Calculations on FeCoGa (P-3m1) with r2SCAN meta-GGA yield a bulk modulus B of 156 GPa.

Calculations on Mg7OsBe8Si16P32 (P1) with r2SCAN meta-GGA yield a bulk modulus B of 90 GPa.

With r²SCAN+rVV10, we obtain for Hg3Sb2As4 (C2/c) a bulk modulus B of 32 GPa.

Calculations on CuGa2O4 (copper(II) gallate) (I41/amd) with r²SCAN+U yield a bulk modulus B of 188 GPa.

With r²SCAN+rVV10, we obtain for LiRh (P-6m2) a bulk modulus B of 121 GPa.

Calculations on Dy2Pd2Ge3 (Cmcm) with r2SCAN meta-GGA yield a bulk modulus B of 114 GPa.

Calculations on ordered LaTe0.25S0.75 (P63/mmc) with r2SCAN meta-GGA yield a bulk modulus B of 76 GPa.

With r2SCAN meta-GGA, we obtain for Y3Sb2S (P-3m1) a bulk modulus B of 72 GPa.